First-principles data

formula & space group & case & theory & nearest Ar–Ru separation [angstrom] & nearest Ar–Al separation [angstrom] & Ar offset from the nearest ideal Ru position [angstrom] & jump length of Ar [angstrom] \\
\hline
Ru2Al3 & I4/mmm & migration of the argon interstitial, highest-energy transition state of (001) in-plane migration, Ar with 2 Ru and 3 Al neighbors & r2SCAN & 2.16 & 2.19 & 1.59 & 2.18 \\